First-principles data

crystal & system & functional & remark & reacting Mo-N distance at the transition state [Å] & reacting Mo-C distance at the transition state [Å] \\
\hline
bare TiN(100) & reaction [C5H4N]* + Mo(cht)(CO)3 → [C5H4N]Mo(cht)(CO)2* + CO (Mo(cht)(CO)3 = tricarbonyl(cycloheptatriene)molybdenum) at a full inhibitor layer of pyridine (bound by pyridine → C5H4N* + ½ H2; 4.5 per nm²), less one molecule per cell,, 1.78 nm² cell & r2SCAN+rVV10 & a spectator ligand has slipped on or left its metal & 2.49 & 3.36 \\